Calculated properties

compound & symmetry & system & method & remark & result \\
\hline
Y$_{4}$CNS$_{2}$ & P$\bar{3}$m1 & neutral nitrogen vacancy defect (Vac$_\text{N}$), 32-atom simulation cell & r2SCAN meta-GGA & - & N(E) within ~0.4 eV of E$_{F}$ 0.287 states/eV per atom \\
MgAu$_{6}$Zn$_{5}$ & C2/m & - & BEEF-vdW & - & N(E) within ~0.4 eV of E$_{F}$ 0.240 states/eV per atom \\
L12 Mn$_{3}$Ge & Pm$\bar{3}$m & iron dopant on a manganese site (Fe$_\text{Mn}$), substitution level 1/24 & r2SCAN meta-GGA & - & N(E) within ~0.4 eV of E$_{F}$ 0.738 states/eV per atom; spin polarization around the Fermi energy -31.86 %; total magnetization of the cell 73.39 Bohr magnetons; maximum local spin moment 3.244 Bohr magnetons \\
Nb4AuZnC2 & P-6m2 & neutral Nb-on-Au antisite, 32-atom cell & GGA-PBEsol & - & N(E) within ~0.4 eV of E$_{F}$ 0.563 states/eV per atom \\
Sc2NiAl8 & P4/mmm & Ti substituting for Sc, 1 in 8 & HSE12 & - & N(E) within ~0.4 eV of E$_{F}$ 0.247 states/eV per atom \\
Sc$_{3}$Co$_{2}$Pd & P4/mmm & - & r2SCAN+rVV10 & - & N(E) within ~0.4 eV of E$_{F}$ 0.377 states/eV per atom; spin polarization around the Fermi energy 41.04 %; maximum local spin moment 1.231 Bohr magnetons \\
Sr$_{2}$CaNbO$_{6}$ & P2$_{1}$/c & neutral oxygen vacancy defect (Vac$_\text{O}$) (site 2 of 3), 40-atom simulation cell & HSE06 hybrid DFT & - & N(E) within ~0.4 eV of E$_{F}$ 0.554 states/eV per atom \\
Zr$_{10}$Ta$_{2}$AsN$_{11}$ & P1 & - & r2SCAN+SOC & - & N(E) within ~0.4 eV of E$_{F}$ 0.324 states/eV per atom \\
UFe₈Al₄ & C2/m & Al_Fe (q = 0) defect (site 1 of 2), 26-atom supercell & GGA-PBEsol & doubtful & N(E) within ~0.4 eV of E$_{F}$ 1.051 states/eV per atom; spin polarization around the Fermi energy -22.53 %; total magnetization of the cell 19.59 Bohr magnetons; maximum local spin moment 1.849 Bohr magnetons \\
AgAl & Pmmn & - & r2SCAN meta-GGA & - & N(E) within ~0.4 eV of E$_{F}$ 0.231 states/eV per atom \\
CaMgPd & Pnma & - & HSE06 hybrid DFT & - & N(E) within ~0.4 eV of E$_{F}$ 0.345 states/eV per atom \\
Sn2Ge7C3 & Cm & neutral Ge vacancy (site 1 of 7), 48-atom cell & DFT-LDA & - & N(E) within ~0.4 eV of E$_{F}$ 0.167 states/eV per atom \\
Ru$_{2}$PtCuAl$_{2}$ & Cmmm & neutral aluminum vacancy defect (Vac$_\text{Al}$), 24-atom simulation cell & r2SCAN meta-GGA & - & N(E) within ~0.4 eV of E$_{F}$ 0.886 states/eV per atom \\
PbTe3 & P4/nmm & - & r2SCAN-L & - & N(E) within ~0.4 eV of E$_{F}$ 0.515 states/eV per atom \\
NbSn$_{2}$Se$_{6}$ & C2/m & - & rVV10 & - & N(E) within ~0.4 eV of E$_{F}$ 0.396 states/eV per atom \\
LaPd$_{4}$Al & Cmmm & neutral lanthanum vacancy defect (Vac$_\text{La}$), 36-atom simulation cell & TM & - & N(E) within ~0.4 eV of E$_{F}$ 0.383 states/eV per atom \\